Simulation summary

r2SCAN gives Ru2CrGa (No. 225) a log moment slope with log volume of 3.46 and a hydrostatic bulk modulus of 221 GPa.
r2SCAN predicts that Sc5CoPt4 (No. 123) has a log moment slope with log volume of 1.27 and a hydrostatic bulk modulus of 139 GPa.
r2SCAN predicts that BaCr2As2 (No. 139) has a log moment slope with log volume of 0.44 and a hydrostatic bulk modulus of 54.6 GPa.
r2SCAN gives La2YSi2 (No. 127) a log moment slope with log volume of 1.45 and a hydrostatic bulk modulus of 67.3 GPa.